At the r2SCAN level, Mg substituting for Mn in TiMn2 [Fd-3m] (1 in 16) (remark: doubtful) shows a unit-cell edge length a of 6.965 Å, a doped-site bond distance d_avg, averaged over the 6 nearest neighbours of 2.591 Å and a relative change in volume per atom of 7.482 %.
According to MGGAC, P substituting for Se (next to 2 Hf and 1 V) in Hf2ZrV2Se10 [C2/m] (5% P) (remark: doubtful: the cells may differ in a second way, such as a distortion that only some of them made, so their differences needn't come from the stated change) has an average DOS within approximately ±0.4 eV of the Fermi level of 0.306 states/eV per atom, a degree of spin polarisation around EF of 47.82 % and a total magnetic moment per cell of 3.672 μB.